BEEF-vdW run on intermetallic La7In (Fm-3m), Ga atom occupying an In lattice site, 1 in every 4 substituted finished: ΔE_sub = 0.27 eV
AM05 run on fcc elemental iron (Fm-3m), substitutional Ge dopant, 1 in every 27 substituted (remark: doubtful: it includes the strain energy of another functional's geometry) finished: ΔE_sub = -1.23 eV
revTPSS run on fluorite-type PtSn2 (Fm-3m), Ta substituting for Pt, 1 in 8 (remark: doubtful: it includes the strain energy of another functional's geometry) finished: ΔE_sub = 2.78 eV
DFT-PBEsol run on monazite-type calcium selenate, F atom occupying an O lattice site (site 4 of 4), 1 in every 16 substituted finished: ΔE_sub = -0.55 eV
DFT-PBEsol run on Al2CS (P-4m2), P atom occupying a C lattice site, 1 in every 8 substituted (remark: doubtful) finished: ΔE_sub = -0.94 eV
rMS-RPBEl run on W3TaS2Se6 (P3m1), N atom occupying a S lattice site (site 2 of 2), 1 in every 6 substituted (remark: doubtful: it includes the strain energy of another functional's geometry) finished: ΔE_sub = 1.84 eV
hybrid DFT (HSE06) run on sodium palladium germanide NaPd3Ge2 (Imma), Cu atom occupying a Pd lattice site (site 2 of 2), 1 in every 18 substituted finished: ΔE_sub = 1.30 eV
MS-B86bl run on Ba3Mg2Al7 (C2/m), Cd substituting for Mg, 1 in 6 (remark: doubtful: it includes the strain energy of another functional's geometry) finished: ΔE_sub = -0.20 eV